Calculated properties

PBEsol gives MgZn4Se3Te2 (Cm, no. 8) (+1% biaxial strain in the (001) plane) (remark: doubtful) an εs of 10.4.

HISS gives ScGe (Cmcm, no. 63) (remark: without LO-TO splitting) a maximum zone-center phonon frequency (no LO-TO splitting) of 278 cm-1.

r2SCAN predicts that GeSn2C3 (P3m1, no. 156) has an εs of 12.4.

HSE06 gives HfPtSi (F-43m) a calculated E_gap of 1.83 eV.